Q: What does r2SCAN give for the (331) surface plane of Sc6In2N in Fm-3m, no. 225?
A: The E_surf is 1.43 J/m2.

Q: What does r2SCAN give for the (2-1-12) surface of Zn2Mn3Cr4GeSe3S5 in P31m?
A: The E_surf is 0.45 J/m2.

Task: estimate the PBEsol result for the (11-21) surface of Y3CoNi2Al3 in P-62m (no spin).
Answer: E_surf 1.47 J/m2

Task: estimate the r2SCAN result for the (110) surface plane of MgPdP in F-43m, no. 216 (remark: perhaps lowered by a distortion).
Answer: E_surf 0.76 J/m2

Task: estimate the r2SCAN result for the (210) surface plane of LaYScAlO6 in P4_2, no. 77.
Answer: E_surf 1.59 J/m2

Task: estimate the r2SCAN result for the (021) surface plane of Pd4P in Cmmm, no. 65.
Answer: E_surf 1.41 J/m2

Q: What does r2SCAN give for the (331) surface plane of MnFeCoRh in F-43m, no. 216?
A: The E_surf is 2.46 J/m2.

Task: estimate the r2SCAN result for the (001) surface plane of PbHg3CdZn4Sn3O16 in P2, no. 3 (remark: may be polar).
Answer: E_surf 0.90 J/m2

Q: What does r2SCAN give for the (102) surface plane of Er2MgIr3 in P4/mmm, no. 123?
A: The E_surf is 1.80 J/m2.

Q: What does r2SCAN give for the (010) surface plane of TaW4 in C2/m, no. 12?
A: The E_surf is 3.40 J/m2.

Q: What does r2SCAN give for the (310) surface plane of SiO2 (silicon dioxide) in Pn-3m, no. 224 (remark: may be polar)?
A: The E_surf is 3.60 J/m2.
In experiments on SiO2 (amorphous), the mean surface energy is 0.259 J/m² (296 K, heat of solution).

Q: What does r2SCAN give for the (20-1) surface plane of HfTa3N6 in P2_1/m, no. 11?
A: The E_surf is 1.37 J/m2.